BaPdIn (110) surface (space group P2_13), 10.1 Å film by DFT (LDA) → work function 2.8 eV
Sc2MnGe2 (100) surface (space group P4/mbm), 6.5 Å film by DFT-PBEsol (remark: not the ground state) → work function 3.6 eV